[TASK] InAl2N3 (space group Cmc2_1): computed band gap = 3.43 eV
[DFT-r2SCAN] CrV2O4 (space group I41/amd): largest atomic moment = 2.95 μB, magnetisation = 1.28 T, size of the spin polarisation at Fermi level = 100 %, lead of parallel spins over the best other order = 10 meV per magnetic atom